## Fm-3m PbSe(110)/Cc Cu2SnS3(010) heterojunction
r2SCAN+rVV10 with HSE06 band edges results
valence band offset ΔE_v (positive if lower in Cu2SnS3): -0.23 eV

## I-42d AgAlSe2(103) on I-42d CuAlTe2(103), fit 3
r2SCAN+rVV10 with HSE06 band edges results
remark: not checked against measurements
valence band offset ΔE_v (positive if lower in CuAlTe2): -0.98 eV
conduction band offset ΔE_c (positive if lower in CuAlTe2): -0.78 eV